Calculated properties

CrV2MoN4 (space group P-3m1) (-1% biaxial strain in the (0001) plane) was studied in SCAN+rVV10, where its density of electronic states g(E) within roughly 0.2 eV on either side of the Fermi level equals 0.333 states/eV per atom, its energy difference ΔE with respect to the unstrained lattice equals 4.371 meV/atom and its average in-plane normal stress (+ tensile, − compressive) equals -8.314 GPa. C10H12Cl2AgN4O2 (space group P-1) (at 1.5 GPa) was studied in HSE06+D3(BJ) (remark: doubtful: the average over energy may be far from the value at the Fermi level itself, and can even change the other way), where its density of electronic states g(E) within roughly 0.4 eV on either side of the Fermi level equals 0.077 states/eV per atom.